First-principles data

A 2D form of YI₃ was studied in PBE, where its VBM depth below vacuum equals 6.6 eV. A sheet of Cu2ReBr6 was studied in PBE, where its VBM depth below vacuum equals 5.6 eV.